At the r2SCAN meta-GGA level, RhRuYP₂ in I4̄m2 shows a plasma frequency of 4.42 eV, a rms Fermi velocity of 5.63 ×10⁵ m/s, a resistivity times mean free path of 14.8 ×10⁻¹⁶ Ω m², a lowest plasma frequency of 3.77 eV, a highest plasma frequency of 5.50 eV and a resistivity times mean free path along best axis of 10.4 ×10⁻¹⁶ Ω m².